Computed values

hexagonal Hf6CoGa2 intermetallic (space group P-62m, #189) (under 4 GPa) was studied in DFT (r2SCAN), where its R at 589 nm equals 47.24 %, its refractive index at a wavelength of 589 nm equals 3.254, its imaginary part of the refractive index at 589 nm equals 2.564, its refractive index at a wavelength of 193 nm equals 1.617 and its imaginary part of the refractive index at 193 nm equals 2.107.

tetragonal CaPdMg6 intermetallic (space group P4/mmm, #123) was studied in rMGGAC, where its R at 589 nm equals 76.18 %, its refractive index at a wavelength of 589 nm equals 0.952, its imaginary part of the refractive index at 589 nm equals 3.489, its refractive index at a wavelength of 193 nm equals 0.445 and its imaginary part of the refractive index at 193 nm equals 1.305.